Relaxed structures from a DFT study of As on O's site at the threading mixed (a+c) dislocation in ZnO (P63mc)

They can include metastable forms and reference structures, such as a clean host or a free molecule. Learned potentials proposed many of the starting structures, and made any amorphous part.

The defect in the dipole's cell (AsO335Zn336, charge -1), relaxed in r2SCAN:
672
Lattice="19.4025 -19.5811 2.2742 19.1206 19.5811 -3.3933 0 0 10.4225" pbc="T T T"
O 21.904 9.308 -1.954
O 17.115 12.11 -1.995
O 23.568 12.129 -1.976
O 20.362 12.107 -1.914
O 15.728 15.013 -1.93
Zn 28.372 7.482 -1.764
O 18.968 14.912 -1.808
O 22.173 14.927 -1.802
Zn 13.832 10.246 -1.661
Zn 26.742 10.247 -1.602
O 20.909 17.724 -1.59
O 17.717 17.752 -1.595
Zn 15.416 7.343 -1.508
Zn 15.459 13.096 -1.466
Zn 26.889 4.748 -1.376
Zn 25.161 7.49 -1.424
Zn 17.024 10.22 -1.416
Zn 23.522 10.264 -1.378
Zn 25.195 13.058 -1.39
Zn 18.69 7.425 -1.305
Zn 21.948 7.466 -1.276
Zn 20.282 10.234 -1.319
Zn 18.722 13.022 -1.286
Zn 21.97 13.044 -1.269
Zn 23.722 4.7 -1.151
Zn 17.353 15.848 -1.162
Zn 28.876 2.099 -1.069
Zn 20.503 4.676 -1.104
Zn 20.564 15.834 -1.106
Zn 35.737 0.898 -0.981
Zn 32.532 1.277 -0.983
Zn 25.702 1.957 -0.928
Zn 19.32 18.638 -0.87
Zn 19.337 1.912 -0.823
Zn 22.527 1.918 -0.844
O 32.903 4.759 -0.667
Zn 27.578 -0.743 -0.575
Zn 24.462 -0.861 -0.54
O 8.458 1.941 -0.507
O 11.653 1.886 -0.526
Zn 34.595 3.748 -0.439
O 7.223 4.703 -0.281
Zn 26.462 -3.647 -0.221
Zn 13.008 0.558 -0.211
O 10.553 4.62 -0.12
O 9.028 7.464 -0.084
As 31.578 -4.171 0.004
Zn 3.656 0.92 0.043
Zn 6.854 0.933 0.024
Zn 10.031 0.876 0.009
O 29.889 4.752 0.021
O 10.695 10.287 0.049
Zn 17.022 -3.745 0.155
O 12.309 7.369 0.172
O 28.278 7.526 0.201
Zn 5.588 3.735 0.254
Zn 8.836 3.715 0.314
O 13.899 10.245 0.333
Zn 31.585 3.926 0.425
O 13.955 4.397 0.358
Zn 7.361 6.541 0.437
O 26.675 10.292 0.366
Zn 31.599 -6.481 0.521
Zn 12.125 3.572 0.522
O 15.481 7.338 0.49
O 25.124 7.49 0.544
O 15.553 13.104 0.528
O 26.853 4.713 0.589
Zn 10.594 6.467 0.607
Zn 29.95 6.607 0.621
O 17.071 10.223 0.573
O 23.494 10.286 0.595
O 25.139 13.113 0.584
Zn 15.583 -6.584 0.697
O 12.35 -4.736 0.653
O 33.956 -1.574 0.685
O 18.722 7.405 0.681
O 21.95 7.451 0.7
O 20.292 10.245 0.661
O 18.75 13.059 0.698
O 21.953 13.084 0.709
O 10.751 -7.497 0.815
O 17.244 4.543 0.78
O 23.736 4.654 0.822
Zn 12.237 9.274 0.795
Zn 28.345 9.373 0.824
O 17.362 15.904 0.822
O 28.943 1.964 0.909
O 20.524 4.627 0.88
Zn 13.826 6.322 0.943
O 20.545 15.891 0.875
Zn 14.012 -9.362 0.955
Zn 33.611 -3.48 1.04
O 35.779 1.074 1.003
O 32.537 1.394 0.989
Zn 13.882 12.128 0.983
Zn 14.05 -3.93 1.06
O 30.606 -0.615 1.143
O 22.567 1.854 1.138
O 25.772 1.856 1.051
Zn 28.495 3.84 1.148
Zn 26.781 6.599 1.082
Zn 15.425 9.239 1.087
Zn 25.132 9.353 1.138
O 19.278 18.701 1.106
O 7.602 -7.472 1.2
Zn 12.43 -6.599 1.236
O 9.308 -4.696 1.226
O 16.157 1.717 1.186
O 19.363 1.833 1.162
Zn 17.099 12.096 1.224
Zn 17.083 6.465 1.262
Zn 23.584 6.545 1.322
Zn 18.668 9.297 1.261
Zn 21.918 9.329 1.283
Zn 20.354 12.103 1.317
Zn 23.579 12.13 1.263
Zn 15.697 14.921 1.293
Zn 10.827 -9.352 1.414
O 27.746 -0.962 1.383
O 24.538 -0.95 1.437
Zn 35.597 -0.844 1.434
Zn 15.575 3.625 1.362
Zn 20.349 6.528 1.379
Zn 18.934 14.886 1.427
Zn 22.154 14.905 1.435
O 6.221 -4.639 1.486
O 11.332 -1.956 1.527
O 21.328 -0.956 1.485
Zn 32.493 -0.635 1.525
Zn 25.368 3.745 1.459
O 34.528 3.897 1.517
O 14.918 -1.381 1.559
O 18.111 -1.019 1.559
Zn 18.895 3.728 1.556
Zn 22.156 3.743 1.573
Zn 17.674 17.678 1.645
Zn 20.877 17.684 1.645
Zn 9.261 -6.581 1.719
O 8.177 -1.827 1.67
O 12.964 0.583 1.743
Zn 27.445 0.973 1.734
Zn 30.656 1.438 1.739
Zn 10.955 -3.845 1.779
O 26.632 -3.767 1.771
O 23.341 -3.744 1.761
O 4.985 -1.832 1.766
Zn 24.2 0.957 1.837
Zn 34.206 1.974 1.799
O 20.124 -3.756 1.856
Zn 17.814 0.907 1.928
Zn 20.986 0.95 1.889
O 20.141 -14.885 2.048
O 23.36 -14.879 1.967
O 21.902 -6.544 2.023
O 25.145 -6.536 1.978
O 3.687 0.966 2.023
O 6.886 0.983 2.002
O 10.051 0.95 1.98
O 21.901 -12.111 2.12
O 25.148 -12.095 2.083
O 23.569 -9.322 2.095
O 26.835 -9.306 2.123
O 28.434 -6.49 2.072
O 16.962 -3.883 2.114
Zn 7.838 -3.716 2.105
Zn 26.183 -1.849 2.142
Zn 14.848 0.63 2.11
O 20.341 -9.34 2.216
O 18.692 -6.593 2.232
Zn 4.654 -3.719 2.248
Zn 29.491 -1.856 2.156
Zn 22.959 -1.844 2.191
O 5.615 3.781 2.237
O 16.981 -14.829 2.257
O 18.692 -12.092 2.301
Zn 19.759 -1.856 2.269
Zn 13.049 -1.457 2.347
O 31.397 3.714 2.281
O 8.881 3.779 2.304
Zn 19.849 -18.686 2.359
Zn 16.582 -1.974 2.378
Zn 9.834 -0.973 2.357
Zn 6.601 -0.918 2.444
O 7.385 6.575 2.419
O 17.115 -9.333 2.498
O 31.746 -6.466 2.548
Zn 21.764 -4.642 2.514
Zn 24.989 -4.624 2.462
Zn 3.389 -0.93 2.495
O 12.209 3.672 2.525
Zn 21.77 -15.873 2.557
O 15.484 -12.083 2.641
Zn 28.294 -4.588 2.61
Zn 33.062 4.663 2.592
O 10.639 6.499 2.595
O 29.86 6.542 2.587
Zn 18.583 -15.9 2.679
Zn 23.538 -13.051 2.684
Zn 25.205 -10.227 2.725
Zn 23.544 -7.434 2.665
Zn 26.791 -7.399 2.671
O 15.491 -6.548 2.661
Zn 18.63 -4.695 2.71
O 30.034 -3.703 2.745
Zn 11.732 1.742 2.694
Zn 2.089 1.864 2.749
Zn 5.291 1.887 2.717
Zn 8.496 1.876 2.726
Zn 20.327 -13.073 2.787
Zn 21.987 -10.26 2.777
Zn 28.434 -10.233 2.83
Zn 20.356 -7.468 2.796
O 12.285 9.273 2.792
O 28.269 9.323 2.79
O 13.922 -9.311 2.92
Zn 30.029 -7.37 2.898
O 13.85 -3.666 2.912
Zn 7.241 4.677 2.944
O 13.882 6.318 2.946
Zn 17.154 -13.044 3.043
Zn 18.785 -10.256 2.976
O 33.582 -3.539 3.008
O 26.701 6.535 3.05
O 13.921 12.15 2.975
O 12.315 -12.055 3.117
Zn 17.17 -7.472 3.1
Zn 31.797 -4.509 3.071
O 28.36 3.727 3.112
Zn 10.535 4.582 3.092
Zn 9.007 7.469 3.134
O 15.461 9.23 3.081
O 25.087 9.323 3.106
O 12.339 -6.509 3.203
Zn 15.507 -4.662 3.209
O 18.685 9.278 3.244
O 17.128 12.103 3.215
O 23.567 12.13 3.235
Zn 15.597 -10.253 3.328
Zn 30.058 4.705 3.266
O 17.115 6.428 3.25
O 23.535 6.5 3.295
O 21.904 9.308 3.258
Zn 10.655 10.317 3.261
O 20.365 12.109 3.296
O 15.703 14.974 3.274
O 10.74 -9.284 3.38
O 35.529 -0.812 3.403
O 15.641 3.545 3.368
O 25.273 3.688 3.429
O 20.34 6.486 3.358
Zn 12.243 7.375 3.381
Zn 28.37 7.484 3.447
O 18.942 14.919 3.411
O 22.163 14.93 3.411
Zn 13.99 -13.012 3.481
O 32.434 -0.563 3.495
O 18.898 3.662 3.545
Zn 13.838 4.404 3.54
Zn 14.011 -7.472 3.569
O 22.11 3.676 3.553
Zn 26.741 10.248 3.609
Zn 13.828 10.268 3.571
O 17.68 17.735 3.627
O 20.893 17.724 3.626
O 9.175 -6.507 3.686
O 10.814 -3.709 3.742
O 27.306 0.975 3.706
O 30.609 1.387 3.706
Zn 15.414 7.346 3.707
Zn 12.415 -10.225 3.781
O 24.105 0.884 3.815
O 34.236 2.102 3.773
Zn 26.886 4.749 3.833
Zn 25.159 7.49 3.787
Zn 17.029 10.214 3.797
Zn 23.522 10.264 3.833
Zn 15.482 13.073 3.783
Zn 25.195 13.058 3.822
Zn 12.521 -4.678 3.904
Zn 33.862 -1.779 3.893
O 17.766 0.835 3.903
O 20.924 0.874 3.867
Zn 18.692 7.423 3.908
Zn 21.948 7.465 3.935
Zn 20.283 10.235 3.894
Zn 18.728 13.023 3.928
Zn 21.972 13.045 3.945
Zn 17.204 4.604 3.991
Zn 10.85 -7.456 4.062
O 7.751 -3.635 4.076
O 26.047 -1.906 4.112
O 29.211 -1.692 4.135
O 14.767 0.575 4.069
Zn 28.87 2.099 4.143
Zn 20.504 4.673 4.107
Zn 23.723 4.697 4.057
Zn 17.299 15.832 4.068
Zn 20.548 15.833 4.107
O 4.602 -3.656 4.224
O 19.689 -1.932 4.245
O 22.87 -1.917 4.165
Zn 35.764 0.939 4.25
Zn 32.537 1.31 4.226
O 19.877 -18.619 4.341
O 12.958 -1.322 4.309
O 9.742 -0.881 4.343
Zn 25.707 1.948 4.272
Zn 19.289 18.63 4.338
Zn 7.645 -7.462 4.446
O 24.895 -4.674 4.438
O 16.576 -2.103 4.353
O 6.531 -0.844 4.424
Zn 30.656 -0.494 4.408
Zn 16.139 1.858 4.397
Zn 19.338 1.91 4.388
Zn 22.529 1.913 4.367
O 21.785 -15.823 4.536
Zn 9.341 -4.726 4.475
O 21.676 -4.694 4.486
O 3.338 -0.867 4.473
O 32.915 4.774 4.549
O 23.506 -7.451 4.641
O 28.141 -4.644 4.62
Zn 27.586 -0.765 4.595
O 18.584 -15.807 4.652
O 23.54 -13.019 4.661
O 21.958 -10.245 4.749
O 25.2 -10.223 4.705
O 26.77 -7.437 4.659
O 18.52 -4.759 4.675
Zn 6.216 -4.661 4.728
Zn 21.296 -0.882 4.713
Zn 24.476 -0.875 4.662
O 2.045 1.92 4.726
O 5.25 1.941 4.695
O 8.461 1.942 4.705
O 11.655 1.887 4.686
O 20.311 -13.027 4.76
O 28.465 -10.224 4.818
O 20.286 -7.485 4.764
Zn 11.251 -2.08 4.769
Zn 14.885 -1.302 4.79
Zn 18.091 -0.906 4.782
Zn 34.599 3.759 4.776
O 18.731 -10.244 4.944
O 30.068 -7.384 4.896
Zn 29.852 -3.563 4.901
Zn 8.139 -1.878 4.902
O 7.225 4.704 4.929
O 17.107 -12.993 5.007
Zn 23.299 -3.678 4.984
Zn 26.507 -3.64 4.985
Zn 4.953 -1.869 4.999
Zn 13.008 0.558 4.999
Zn 18.302 -17.706 5.105
O 17.073 -7.507 5.066
O 31.81 -4.456 5.122
Zn 20.12 -3.675 5.088
O 10.554 4.623 5.091
O 9.028 7.467 5.124
Zn 23.403 -14.908 5.201
Zn 25.138 -6.477 5.203
O 15.342 -4.773 5.162
Zn 6.858 0.933 5.235
Zn 10.033 0.876 5.22
O 29.889 4.775 5.229
Zn 20.213 -14.917 5.288
Zn 25.159 -12.095 5.315
O 15.517 -10.263 5.293
Zn 23.585 -9.292 5.328
Zn 21.914 -6.489 5.26
Zn 28.369 -6.457 5.325
Zn 3.663 0.921 5.256
O 10.692 10.294 5.253
O 13.902 -13.025 5.445
Zn 21.946 -12.111 5.359
Zn 26.815 -9.28 5.354
Zn 17.025 -3.745 5.365
O 12.308 7.38 5.382
O 28.277 7.536 5.412
Zn 17.076 -14.889 5.502
Zn 18.768 -12.108 5.545
Zn 20.385 -9.315 5.457
O 13.901 -7.518 5.533
Zn 18.736 -6.537 5.476
Zn 5.592 3.736 5.465
Zn 8.838 3.716 5.525
Zn 31.649 -6.371 5.606
Zn 31.583 3.953 5.624
O 13.954 4.405 5.569
Zn 7.363 6.542 5.648
O 13.871 10.305 5.562
O 26.672 10.296 5.577
O 12.325 -10.262 5.746
Zn 17.19 -9.342 5.742
Zn 12.126 3.575 5.733
O 15.471 7.361 5.703
O 26.848 4.729 5.799
Zn 10.595 6.472 5.817
Zn 29.951 6.626 5.833
O 25.12 7.497 5.755
O 17.061 10.238 5.784
O 23.489 10.29 5.806
O 15.511 13.121 5.772
O 25.135 13.115 5.795
Zn 15.586 -12.125 5.886
Zn 15.583 -6.581 5.908
O 12.351 -4.734 5.865
O 33.856 -1.679 5.872
O 18.715 7.413 5.893
O 21.944 7.458 5.91
O 20.285 10.249 5.873
O 18.734 13.058 5.91
O 21.945 13.086 5.921
O 10.751 -7.495 6.026
Zn 33.411 -3.643 6.02
O 17.239 4.553 5.991
O 23.724 4.667 6.03
Zn 12.232 9.284 6.008
Zn 28.343 9.382 6.036
O 17.308 15.892 6.048
O 28.944 1.995 6.118
O 20.517 4.634 6.091
O 20.525 15.889 6.087
Zn 14.013 -9.359 6.165
O 35.771 1.015 6.231
O 32.57 1.4 6.196
Zn 13.824 6.33 6.154
Zn 13.778 12.229 6.181
Zn 14.051 -3.926 6.271
O 22.551 1.864 6.347
O 25.744 1.891 6.252
Zn 26.779 6.612 6.294
Zn 15.402 9.274 6.288
Zn 25.129 9.36 6.349
O 19.256 18.696 6.314
Zn 12.423 -12.112 6.362
O 7.601 -7.471 6.411
Zn 12.431 -6.597 6.447
O 9.306 -4.695 6.437
O 30.632 -0.496 6.36
O 16.153 1.721 6.396
O 19.354 1.839 6.372
Zn 28.495 3.868 6.354
Zn 17.069 12.115 6.438
Zn 17.074 6.478 6.471
Zn 23.578 6.556 6.533
Zn 18.656 9.307 6.473
Zn 21.911 9.335 6.494
Zn 20.342 12.109 6.529
Zn 23.573 12.134 6.475
Zn 15.563 14.981 6.478
Zn 10.826 -9.35 6.624
O 24.491 -0.93 6.64
Zn 35.506 -0.919 6.635
O 27.6 -0.849 6.558
Zn 15.573 3.629 6.573
Zn 20.342 6.535 6.59
Zn 18.9 14.891 6.629
Zn 22.14 14.909 6.644
O 6.217 -4.638 6.698
O 11.33 -1.956 6.738
O 21.307 -0.95 6.694
Zn 25.356 3.771 6.67
O 34.534 3.89 6.732
O 14.915 -1.381 6.769
O 18.102 -1.016 6.769
Zn 32.501 -0.626 6.766
Zn 18.889 3.734 6.767
Zn 22.149 3.751 6.784
Zn 17.641 17.679 6.841
Zn 9.26 -6.581 6.93
O 8.174 -1.827 6.882
Zn 20.86 17.685 6.851
Zn 10.954 -3.845 6.991
O 23.308 -3.74 6.967
O 26.524 -3.703 6.973
O 29.847 -3.603 6.987
O 4.977 -1.832 6.979
O 12.962 0.582 6.954
Zn 24.185 0.973 7.044
Zn 27.417 1.057 6.953
Zn 30.68 1.504 6.969
Zn 34.227 1.967 7.016
O 18.258 -17.646 7.08
O 20.111 -3.754 7.066
Zn 29.313 -1.685 7.108
Zn 17.809 0.91 7.139
Zn 20.976 0.955 7.1
O 23.364 -14.878 7.178
O 21.899 -6.545 7.236
O 25.143 -6.531 7.188
O 10.049 0.949 7.191
O 3.682 0.964 7.236
O 6.883 0.982 7.214
O 20.15 -14.879 7.26
O 21.905 -12.109 7.331
O 25.149 -12.095 7.295
O 23.569 -9.323 7.304
O 26.828 -9.302 7.339
O 28.415 -6.502 7.313
O 16.958 -3.882 7.325
Zn 7.836 -3.716 7.317
Zn 14.846 0.631 7.321
O 20.341 -9.341 7.426
O 18.691 -6.593 7.442
Zn 22.93 -1.843 7.399
Zn 26.12 -1.805 7.379
O 5.612 3.778 7.448
O 16.986 -14.824 7.467
O 18.695 -12.09 7.512
Zn 4.648 -3.719 7.46
Zn 19.746 -1.855 7.481
O 31.383 3.691 7.478
O 8.878 3.776 7.515
Zn 19.861 -18.682 7.572
O 31.672 -6.373 7.596
Zn 28.216 -4.547 7.601
Zn 16.576 -1.973 7.59
Zn 13.046 -1.457 7.559
Zn 9.831 -0.974 7.568
O 7.378 6.568 7.629
O 17.117 -9.331 7.709
Zn 21.745 -4.645 7.726
Zn 24.943 -4.624 7.674
Zn 3.377 -0.932 7.707
Zn 6.596 -0.92 7.655
O 12.209 3.669 7.736
Zn 21.776 -15.871 7.77
Zn 33.056 4.642 7.8
O 10.636 6.492 7.805
O 29.861 6.535 7.8
Zn 18.593 -15.885 7.895
Zn 23.54 -13.051 7.897
O 15.488 -12.076 7.852
Zn 25.202 -10.229 7.94
Zn 23.541 -7.436 7.872
Zn 26.775 -7.4 7.91
O 15.492 -6.547 7.872
Zn 18.623 -4.696 7.922
Zn 11.73 1.74 7.905
Zn 5.287 1.885 7.929
Zn 8.494 1.873 7.937
Zn 20.331 -13.068 8
Zn 21.987 -10.259 7.988
Zn 28.435 -10.228 8.035
Zn 20.353 -7.47 8.008
Zn 31.522 -4.383 8
O 33.483 -3.558 7.997
Zn 2.082 1.86 7.961
O 12.278 9.255 8.004
O 28.27 9.321 8.002
O 13.924 -9.307 8.131
Zn 30.038 -7.361 8.099
O 13.849 -3.665 8.124
Zn 18.786 -10.254 8.188
Zn 7.237 4.672 8.156
O 13.884 6.313 8.157
O 13.889 12.133 8.184
Zn 17.156 -13.039 8.253
O 12.319 -12.046 8.328
Zn 17.169 -7.471 8.312
O 28.36 3.724 8.321
Zn 10.534 4.577 8.303
O 26.702 6.534 8.262
Zn 8.999 7.455 8.347
O 15.468 9.222 8.281
O 25.088 9.323 8.318
O 12.339 -6.507 8.415
Zn 15.505 -4.662 8.421
Zn 15.599 -10.248 8.541
Zn 30.059 4.7 8.482
O 17.118 6.426 8.459
O 23.536 6.501 8.507
O 18.683 9.282 8.456
Zn 10.633 10.276 8.474
O 10.74 -9.28 8.591
O 35.463 -0.859 8.605
O 15.642 3.544 8.579
O 25.273 3.693 8.642
O 20.34 6.488 8.569
Zn 12.242 7.361 8.593
Zn 13.995 -12.997 8.697
O 32.427 -0.595 8.732
Zn 14.011 -7.469 8.781
O 18.899 3.663 8.756
O 22.11 3.68 8.765
Zn 13.839 4.4 8.751
O 9.173 -6.504 8.898
O 27.302 0.985 8.937
O 30.604 1.357 8.941
Zn 12.416 -10.217 8.993
O 10.812 -3.707 8.953
O 24.104 0.892 9.026
O 34.222 2.088 8.99
Zn 12.519 -4.676 9.115
Zn 33.79 -1.896 9.1
O 29.131 -1.642 9.091
O 17.766 0.835 9.115
O 20.924 0.877 9.079
Zn 17.205 4.605 9.202
Zn 10.849 -7.452 9.274
O 7.747 -3.635 9.288
O 14.767 0.575 9.28
O 4.594 -3.656 9.435
O 22.868 -1.913 9.378
O 26.044 -1.887 9.358
O 19.688 -1.931 9.458
O 12.957 -1.321 9.521
O 19.872 -18.628 9.553
O 28.089 -4.594 9.635
O 16.575 -2.103 9.566
O 9.74 -0.881 9.554
O 6.526 -0.845 9.635
Zn 30.64 -0.562 9.602
Zn 16.139 1.858 9.609
O 21.782 -15.827 9.749
Zn 7.642 -7.458 9.658
Zn 9.339 -4.723 9.687
O 21.668 -4.695 9.699
O 24.871 -4.677 9.655
O 3.328 -0.868 9.685
O 23.504 -7.454 9.849
O 18.579 -15.825 9.869
O 23.539 -13.018 9.874
O 25.203 -10.214 9.92
O 26.787 -7.405 9.894
O 18.517 -4.76 9.887
Zn 6.21 -4.658 9.939
Zn 29.512 -3.32 9.94
Zn 21.291 -0.878 9.926
O 2.035 1.916 9.938
O 5.246 1.941 9.907
O 20.308 -13.033 9.973
O 21.957 -10.246 9.961
O 28.447 -10.246 10.022
O 20.285 -7.487 9.976
Zn 11.25 -2.078 9.981
Zn 14.884 -1.302 10.003
Zn 18.089 -0.905 9.995
O 30.042 -7.446 10.097
Zn 8.136 -1.877 10.113
O 17.106 -12.995 10.218
O 18.73 -10.246 10.155
Zn 23.281 -3.672 10.203
Zn 4.946 -1.868 10.209
Zn 18.29 -17.729 10.318
O 17.072 -7.511 10.278
Zn 20.114 -3.674 10.303
Zn 23.401 -14.908 10.412
Zn 25.131 -6.481 10.42
O 15.341 -4.775 10.374
Zn 20.208 -14.924 10.5
Zn 25.159 -12.089 10.525
O 15.514 -10.27 10.506
Zn 23.583 -9.293 10.541
Zn 21.913 -6.491 10.471
Zn 28.406 -6.38 10.495
Zn 21.943 -12.113 10.571
Zn 26.823 -9.263 10.561
Zn 17.08 -14.89 10.716
O 13.898 -13.041 10.66
Zn 20.384 -9.317 10.669
O 13.901 -7.521 10.744
Zn 18.734 -6.539 10.688
Zn 18.766 -12.109 10.757
O 12.325 -10.267 10.957
Zn 17.188 -9.346 10.954
Zn 15.582 -12.133 11.098
Zn 12.425 -12.116 11.575
O 18.235 -17.664 12.291
